Simulation summary

wurtzite LiBr (at 3 GPa) was studied in PBEsol, where its harmonic mean of the directional hole effective masses equals 0.915 mₑ.